{"formula": "gallium aluminum arsenide Ga2AlAs3", "sg": "C222", "xc": "DFT-r2SCAN", "remark": "doubtful", "electron effective mass m* [m_0]": 0.09}
{"formula": "LuAl2N3", "sg": "Imm2", "xc": "HSEsol", "electron effective mass m* [m_0]": 0.46}